DFT results

Sr3As4 in Fdd2, temperature: 900, carriers: holes, doping: 19 / r2SCAN meta-GGA / longitudinal modulus, as AMSET was given it 74 GPa
cubic antiperovskite Ti3TlN, wavelength: 633, thickness: 10 / PBEsol, for the best-conducting or the mean polarisation (remark: above a zero of ε1 at 3.23 eV that is too damped to count) / energy of the lowest plasmon for the best-conducting or the mean polarisation 12.00 eV